Simulation summary

With RPA@r²SCAN, we obtain for Ta3VC4 (space group #221) an energy relative to the composition-weighted average of TaC and VC in their Fm-3m forms of 8.081 meV atom⁻¹.